## La8PtUTa6O32 [P1]
DFT-r2SCAN results
energy of formation: -3.34 eV/atom

## pyrite-type platinum diarsenide
DFT-r2SCAN results
net moment: 0.00 μB/atom